Computed values

At the LDA level, the (100) surface of monoclinic RuCoSi2 (P21, no. 4) (thickness t = 9.1 Å) shows a net magnetization of 0.00 Bohr magnetons per atom.